1. Sc₂Zn₁₅In₂ in R3̄m, #166: r²SCAN real part of the dielectric function at 633 nm 4.1, imaginary relative permittivity (2nk) at 633 nm 38
2. Y₃Rh₄Zn in P4/mmm, #123: r²SCAN real part of the dielectric function at 633 nm -4.2, imaginary relative permittivity (2nk) at 633 nm 13
3. CrMn₂InN in P4/mmm, #123: r²SCAN real part of the dielectric function at 633 nm -0.84, imaginary relative permittivity (2nk) at 633 nm 18
4. Y₃PtGa₃ in C2/m, #12: r²SCAN real part of the dielectric function at 633 nm -1.3, imaginary relative permittivity (2nk) at 633 nm 13
5. Ni₅GaS in P4/mmm, #123: r²SCAN real part of the dielectric function at 633 nm -7.8, imaginary relative permittivity (2nk) at 633 nm 23
6. Pd₃Au₄In in Immm, #71: r²SCAN real part of the dielectric function at 633 nm -6.2, imaginary relative permittivity (2nk) at 633 nm 16
7. Pd₁₂CuBi₃ in P4/mmm, #123: r²SCAN real part of the dielectric function at 633 nm -6.2, imaginary relative permittivity (2nk) at 633 nm 35
8. Y₂Pd₂Ag in P4/mbm, #127: r²SCAN real part of the dielectric function at 633 nm -2.9, imaginary relative permittivity (2nk) at 633 nm 10
9. Ba2Pd6GaB in R-3m: r²SCAN real part of the dielectric function at 633 nm 4.1, imaginary relative permittivity (2nk) at 633 nm 20
10. Y₆HfS₈ in Fm3̄m, #225: r²SCAN real part of the dielectric function at 633 nm -3.2, imaginary relative permittivity (2nk) at 633 nm 2.1
11. Ba₂Pt₄InGe₃ in P4̄m2, #115: r²SCAN real part of the dielectric function at 633 nm -4.7, imaginary relative permittivity (2nk) at 633 nm 17
12. LiPd₅Tl₂ in I4/mmm, #139: r²SCAN real part of the dielectric function at 633 nm -11, imaginary relative permittivity (2nk) at 633 nm 19